First-principles data

## trigonal SrSb₂O₆ (101̄1) with a cubic RuAl (110) overlayer
r²SCAN+rVV10 results
minimum atom–atom distance between film and substrate: 1.77 Å
interfacial dipole shift: 0.47 eV

## cubic Ir (111) with a trigonal Mg(OH)₂ (0001) overlayer
r²SCAN+rVV10 results
remark: carriers leaked into the film; this method missed its lab check
out-of-plane static dielectric constant of the film: 4.22

## rhombohedral ZnPtF₆ (112̄0) with a tetragonal GeO₂ (100) overlayer
r²SCAN+rVV10 results
work of interfacial separation: 0.65 J/m2
minimum atom–atom distance between film and substrate: 1.94 Å
interfacial dipole shift: -0.07 eV

## ScPt on top of ZnO (101̄0)
r²SCAN with HSE06 band edges results
remark: this method failed its lab check
barrier height ΦBn: -0.31 eV
barrier height ΦBp: 2.81 eV

## YIr on Ge(110)
r²SCAN with HSE06 band edges results
remark: this method failed its lab check
barrier height ΦBn: 0.61 eV
barrier height ΦBp: 0.05 eV

## P6/mmm YGa2(0001) on P63/mmc WSe2(0001)
r²SCAN+rVV10 results
remark: this method failed a lab check: work of separation
work of interfacial separation: 1.15 J/m2

## substitutional Sc on the Al, Ga or In site at the In₀.₅Al₀.₅As/In₀.₅Ga₀.₅As(001) heterointerface, impurity sheet density 1.44×10¹⁴ cm⁻²
DFT-r2SCAN results
energy at the In site in bulk In₀.₅Al₀.₅As relative to the main interface site: 0.12 eV
energy at the Al site in bulk In₀.₅Al₀.₅As relative to the main interface site: 0.03 eV

## Fm-3m CaF2(110) on Ia-3 AgSbF6(110)
r²SCAN+rVV10 results
work of interfacial separation: 0.47 J/m2
minimum atom–atom distance between film and substrate: 2.21 Å
interfacial dipole shift: -2.03 eV

## KₓNa₁₋ₓSbO₃ (x = 0.5)/SrTiO₃ heterojunction (substrate: SrTiO₃(001))
a dielectric-dependent hybrid+SOC results
remark: this method failed a lab check: barrier for electrons
CBO (SrTiO₃ relative to K₀.₅Na₀.₅SbO₃): 1.877 eV

## Pt3Sn(111) on SiO2(110) (rutile structure)
r²SCAN+rVV10 results
remark: this method failed a lab check: a work of adhesion's change between two substrates
work of separation (WoS): 0.75 J/m2
interfacial work of adhesion (bounded above by 2γ of the metal): 0.75 J/m2
Young's contact angle: 124 degrees

## Al in place of Si at the interface of IrSi(001) on Si(111), 1.3×10¹⁴ per cm²
DFT-r2SCAN results
remark: another sort of site lies lower; an idealized interface; this method failed its lab check
electron barrier height: 0.52 eV
Schottky barrier height for holes: 0.26 eV

## monoclinic Nb₂Se (001) deposited on orthorhombic Zr₃N₄ (101)
r²SCAN+rVV10 with HSE06 band edges results
remark: this method failed a lab check: a barrier's change between two metals on one substrate
barrier height ΦBn: 0.27 eV
barrier height ΦBp: 1.68 eV

## SrGe on Ge(001)
DFT-r2SCAN results
areal energy density of the interface: 0.33 J/m2

## P-3m1 ZrSe2(0001) on Fm-3m LiF(100)
r²SCAN+rVV10 results
work of interfacial separation: 0.23 J/m2
minimum atom–atom distance between film and substrate: 3.27 Å
interfacial dipole shift: 0.23 eV

## amorphous Dy2Zn2O5 on GaN
dielectric-dependent PBE0 results
remark: a learned potential made the glass; 4f levels left out
theoretical band gap of the dielectric: 4.362 eV

## AlSb/InₓGa₁₋ₓAs (x = 0.875) heterojunction (substrate: InAs(001))
HSE06+SOC results
CBO (In₀.₈₇₅Ga₀.₁₂₅As relative to AlSb): -1.353 eV
VBO (AlSb relative to In₀.₈₇₅Ga₀.₁₂₅As): 0.190 eV
theoretical band gap Eg of AlSb: 1.419 eV
theoretical band gap Eg of In₀.₈₇₅Ga₀.₁₂₅As: 0.256 eV

## cubic Sc₄C₃ (110) with an antiperovskite Ti₃AlN (110) overlayer
r²SCAN+rVV10 results
minimum atom–atom distance between film and substrate: 2.05 Å

## Ni(111) on Sb2O3(100) (valentinite structure)
r²SCAN+rVV10 results
remark: this method failed a lab check: a work of adhesion's change between two substrates
work of separation (WoS): 0.78 J/m2
interfacial work of adhesion (bounded above by 2γ of the metal): 0.78 J/m2
Young's contact angle: 133 degrees

## NiAl (110) coating on baddeleyite-type HfO₂ (001)
r²SCAN+rVV10 results
remark: this method failed a lab check: a work of adhesion's change between two substrates
work of separation (WoS): 1.29 J/m2
interfacial work of adhesion (bounded above by 2γ of the metal): 1.29 J/m2
Young's contact angle: 111 degrees

## trigonal La₂O₃ (0001) with a cubic ZnS (111)A overlayer
r²SCAN+rVV10 results
work of interfacial separation: 1.25 J/m2
minimum atom–atom distance between film and substrate: 2.03 Å
interfacial dipole shift: 1.07 eV

## In(101) on K-ended KMgF3(001) (cubic perovskite structure)
r²SCAN+rVV10 with HSE06 band edges results
barrier height ΦBn: 4.28 eV

## LaIr₂ on top of AlSb (110)
DFT-r2SCAN results
areal energy density of the interface: 0.40 J/m2

## Ti_Mo at the MoSi₂(110)/Si(001) interface, impurity sheet density 1.12×10¹⁴ cm⁻²
DFT-r2SCAN results
remark: another sort of site lies lower; an idealized interface; this method failed its lab check
ΔE (interstitial in Si bulk minus main interface site): 2.61 eV
energy at an interstitial site in the interface with respect to the main interfacial site: -0.19 eV
ΔE vs. main interface site (Si site, MoSi₂ atomic layer 1): -0.29 eV
relative energy (Mo site in the 2nd atomic layer of MoSi₂ vs. main interface site): 0.00 eV
energy at the Mo site in bulk MoSi₂ relative to the main interface site: 0.38 eV

## MoIr on InP(110)
DFT-r2SCAN results
areal energy density of the interface: 0.94 J/m2